DFT results

orthorhombic TiMo (Cmmm, #65), (100) surface, film thickness 9.5 Å
functional: PET-OMat-S (machine-learned potential)
surface energy: 2.29 J/m2